First-principles data

With DFT (LDA), we obtain for hexagonal Y2InGaO6 (P-6m2) (+1% axial strain in the [11-20] direction) a computed electronic band gap of 2.28 eV.